DFT results

Be₂BO₃F(101̄4) (space group R3̄c) by DFT (r2SCAN) => specific surface energy 0.8 J/m2